[hybrid DFT (HSE06)] V_O+N near the SiO2/4H-SiC polar-face interfaces, 0.7 Å into the amorphous SiO2 from interface 2, the C face, (000-1), of 4H-SiC against SiO2 (remark: one site in one model; not checked against measurements): passivation reaction energy referenced to N2 molecules, with the Fermi level at midgap of 4H-SiC (negative = exothermic) = 0.49 eV, reaction energy for defect + NH3 → passivated defect + 3/2 H2 (negative if exothermic), Fermi level at midgap of 4H-SiC = 1.60 eV